| Formula | Case | Method | Remark | Result |
|---|---|---|---|---|
| silylation intermediate (RhCl(CO)<sub>2</sub> + Si<sub>2</sub>H<sub>6</sub> → Rh(SiH<sub>3</sub>)(CO)<sub>2</sub> + SiH<sub>3</sub>Cl, gas phase) | singlet, whose only reacting bonds are the old Rh-Cl and the new Rh-Si, off the path | ωB97X-D3(BJ) | - | entropy relative to the separated reactants at 298 K and 1 bar -173.5 J/(mol K); Rh–Si bond length (additional bond between the reactants) 2.33 Å; Mayer bond order of the extra rhodium–silicon bond connecting the two reactant fragments 0.90; Hirshfeld partial charge summed over the first reactant's atoms 0.07 e |
| the reactant complex of the gas-phase oxidative addition Ir(acac) + NH3 → IrH(acac)(NH2) | singlet; acac: acetylacetonate | ωB97X-D3(BJ) | - | entropy relative to the separated reactants at 298 K and 1 bar -144.8 J/(mol K); Hirshfeld partial charge summed over the first reactant's atoms -0.25 e |
| pre-reaction complex for the gas-phase abstraction reaction Al(CH<sub>3</sub>)<sub>3</sub> + H → Al(CH<sub>2</sub>)(CH<sub>3</sub>)<sub>2</sub> + H<sub>2</sub> | calculated as a doublet | ωB97X-D3(BJ) | - | entropy relative to the separated reactants at 298 K and 1 bar -77.3 J/(mol K); Al–H bond length (additional bond between the reactants) 1.60 Å; Mayer bond order of the extra aluminum–hydrogen bond connecting the two reactant fragments 0.94; Hirshfeld partial charge summed over the first reactant's atoms 0.18 e; net unpaired spin population on the atoms from the first reactant 0.98 |
| reactant-side complex in the gas-phase protolytic ligand exchange WCl<sub>5</sub> + HN(CH<sub>3</sub>)<sub>2</sub> → W(N(CH<sub>3</sub>)<sub>2</sub>)Cl<sub>4</sub> + HCl | calculated as a doublet | ωB97X-D3(BJ) | - | entropy relative to the separated reactants at 298 K and 1 bar -173.3 J/(mol K); Hirshfeld partial charge summed over the first reactant's atoms -0.24 e; net unpaired spin population on the atoms from the first reactant 0.98 |
| the reactant complex of the gas-phase oxidative addition PtCl2(CO) + SiH2Cl2 → Pt(SiH2Cl)Cl3(CO) | singlet | ωB97X-D3(BJ) | - | entropy relative to the separated reactants at 298 K and 1 bar -166.4 J/(mol K); Cl–Si bond length (additional bond between the reactants) 2.96 Å; Mayer bond order of the extra chlorine–silicon bond connecting the two reactant fragments 0.17; Hirshfeld partial charge summed over the first reactant's atoms -0.14 e |
| reactant complex of the gas-phase reaction Ru(EtCp)(dmpd) + Si(OH)4 → Ru(OSi(OH)3)(dmpd) + EtCpH | singlet; second reactant: a molecular model of a silanol, in a model with no Si-H; surface modeled: silica; EtCpH: 1-ethylcyclopentadiene, dmpd: 2,4-dimethylpentadienyl | ωB97X-D3(BJ) | - | entropy relative to the separated reactants at 298 K and 1 bar -173.0 J/(mol K); Hirshfeld partial charge summed over the first reactant's atoms 0.07 e |
| silylation intermediate (Pt(CH<sub>2</sub>CHCH<sub>2</sub>)<sub>2</sub> + Si<sub>2</sub>H<sub>6</sub> → Pt(CH<sub>2</sub>CHCH<sub>2</sub>)(SiH<sub>3</sub>) + SiH<sub>3</sub>CH<sub>2</sub>CHCH<sub>2</sub>, gas phase) | singlet, with only the breaking Pt–C and forming Pt–Si bonds present among the reacting bonds | ωB97X-D3(BJ) | - | entropy relative to the separated reactants at 298 K and 1 bar -163.4 J/(mol K); Pt–Si bond length (additional bond between the reactants) 2.34 Å; Mayer bond order of the extra platinum–silicon bond connecting the two reactant fragments 0.82; Hirshfeld partial charge summed over the first reactant's atoms 0.27 e |
| product complex of the gas-phase reaction Si(CH3)3(NHSi(CH3)3) + Si(OH)2(OSiH3)2 → Si(CH3)3(OSi(OH)(OSiH3)2) + Si(CH3)3(NH2) | singlet; second reactant: a molecular model of a geminal silanol; surface modeled: silica | ωB97X-D3(BJ) | - | entropy relative to the separated reactants at 298 K and 1 bar -195.9 J/(mol K); Hirshfeld partial charge summed over the first reactant's atoms 0.21 e |
| product adduct in the gas-phase ligand-exchange reaction of BCl<sub>3</sub> with AlH(CH<sub>3</sub>)<sub>2</sub> to give BHCl<sub>2</sub> and Al(CH<sub>3</sub>)<sub>2</sub>Cl | singlet state | ωB97X-D3(BJ) | - | entropy relative to the separated reactants at 298 K and 1 bar -168.6 J/(mol K); Cl–Al bond length (additional bond between the reactants) 2.31 Å; Mayer bond order of the extra chlorine–aluminum bond connecting the two reactant fragments 0.59; Hirshfeld partial charge summed over the first reactant's atoms -0.05 e |
| the product complex of the gas-phase silylation Ni(CH2CHCH2)2 + Si2H6 → Ni(CH2CHCH2)(SiH3) + SiH3CH2CHCH2 | singlet | ωB97X-D3(BJ) | - | entropy relative to the separated reactants at 298 K and 1 bar -159.2 J/(mol K); r(C-Si) for the shorter additional inter-reactant bond 2.58 Å; C-Si Mayer bond index for the shorter of the additional bonds between the reactant fragments 0.29; C–Si bond length for the longer additional bond between the two reactants 2.84 Å; C-Si Mayer bond index for the longer of the additional bonds between the reactant fragments 0.17; Hirshfeld partial charge summed over the first reactant's atoms 0.04 e |
| reactant complex of the gas-phase ligand exchange Mo(CH2CHCH2)Cp(CO)2 + AlCl3 → Mo(CH2CHCH2)Cl(CO)2 + AlCpCl2 | singlet state | ωB97X-D3(BJ) | - | entropy relative to the separated reactants at 298 K and 1 bar -176.4 J/(mol K); O–Al bond length (additional bond between the reactants) 1.90 Å; Mayer bond order of the extra oxygen–aluminum bond connecting the two reactant fragments 0.60; Hirshfeld partial charge summed over the first reactant's atoms 0.32 e |
| reactant complex of the gas-phase oxidative addition Ru(PhEt) + HI → RuH(PhEt)I | triplet; PhEt: ethylbenzene | ωB97X-D3(BJ) (ωB97X-V for some structures) | - | entropy relative to the separated reactants at 298 K and 1 bar -127.4 J/(mol K) |
| intermediate of the gas-phase reaction SiCl(CH3)3 + Si(CH3)(OSiH3)3 → Si(CH3)4 + SiCl(OSiH3)3 | singlet, whose only reacting bonds are the old Si-C and the new Si-C; second reactant: a molecular model of a methyl; surface modeled: a low-k organosilicate | ωB97X-D3(BJ) | - | entropy relative to the separated reactants at 298 K and 1 bar -181.7 J/(mol K); Cl–H bond length (additional bond between the reactants) 1.78 Å; Mayer bond order of the extra chlorine–hydrogen bond connecting the two reactant fragments 0.37; Hirshfeld partial charge summed over the first reactant's atoms -0.06 e |
| product complex of the gas-phase reaction Si(OCH3)3(CH2CH2CH3) + Si(OH)(OSiH3)3 → Si(OCH3)2(CH2CH2CH3)(OSi(OSiH3)3) + CH3OH | singlet; second reactant: a molecular model of a lone silanol; surface modeled: silica | ωB97X-D3(BJ) | - | entropy relative to the separated reactants at 298 K and 1 bar -216.8 J/(mol K); Hirshfeld partial charge summed over the first reactant's atoms 0.18 e |
| reactant complex of the gas-phase reaction Hf(N(CH3)2)4 + cyclo[NHSiH2NHSiH2] → Hf(NHSiH2NHSiH2N(CH3)2)(N(CH3)2)3 | singlet; second reactant: a molecular model of a silazane ring of two Si; surface modeled: silicon nitride | ωB97X-D3(BJ) | a structure keeps a stray imaginary mode | entropy relative to the separated reactants at 298 K and 1 bar -210.8 J/(mol K) |
| the product complex of the gas-phase reaction NH3 + Si(OCH3)(OSiH3)3 → Si(OH)(OSiH3)3 + CH3NH2 | singlet; second reactant: a molecular model of a methoxy group; surface modeled: silica | ωB97X-D3(BJ) | - | entropy relative to the separated reactants at 298 K and 1 bar -155.7 J/(mol K); Hirshfeld partial charge summed over the first reactant's atoms 0.20 e |
| reactant complex of the gas-phase oxidative addition Ir(EtCp) + HCl → IrH(EtCp)Cl | spin multiplicity 3 | ωB97X-D3(BJ) | - | entropy relative to the separated reactants at 298 K and 1 bar -134.4 J/(mol K); Hirshfeld partial charge summed over the first reactant's atoms -0.21 e; net unpaired spin population on the atoms from the first reactant 1.92 |
| the product complex of the gas-phase protolysis Nb((CH3)3CN)(N(CH3)2)3 + HCOOH → Nb((CH3)3CN)(N(CH3)2)2(HCOO) + HN(CH3)2 | singlet | ωB97X-D3(BJ) | - | entropy relative to the separated reactants at 298 K and 1 bar -187.0 J/(mol K); Hirshfeld partial charge summed over the first reactant's atoms 0.20 e |
| pre-reaction adduct for gas-phase formation of Hf(OSiH<sub>3</sub>)I<sub>3</sub> and HI from HfI<sub>4</sub> and SiH<sub>3</sub>OH | singlet; second reactant: a molecular model of a lone silanol, in its smallest model; surface modeled: silica | ωB97X-D3(BJ) | - | entropy relative to the separated reactants at 298 K and 1 bar -145.9 J/(mol K); Hirshfeld partial charge summed over the first reactant's atoms -0.14 e |